- orthorhombic Au₃LaSn₂ (space group Immm, orthorhombic): DFT (r2SCAN) interband ε2 (0.5 eV) 68, interband ε2 (0.75 eV) 46, interband ε2 (1 eV) 45, interband ε2 (1.25 eV) 49, interband ε2 (1.5 eV) 38, interband ε2 (2 eV) 18
- tetragonal AlCuVZn (space group P4mm, tetragonal): DFT (r2SCAN) interband ε2 (0.5 eV) 26, interband ε2 (0.75 eV) 22, interband ε2 (1 eV) 32, interband ε2 (1.25 eV) 37, interband ε2 (1.5 eV) 38, interband ε2 (2 eV) 27